PBEsol ΔSCF on r2SCAN+rVV10 geometries gives a surface Mo atom (bonded to 10 Mo, and to N of the adsorbate; 0.1 Å above the adsorbate-free surface's top heavy atom; one of 2 alike) beside intact adsorbed NH2 on bare Mo(110) slab (coverage 0.89 × 10¹⁴ cm⁻²) a core-level Mo 3d5/2 binding energy (from the Fermi level, calibrated to one measured line) of 227.80 eV and a core-level Mo 3d5/2 binding-energy shift (relative to the substrate's own line) of -0.10 eV.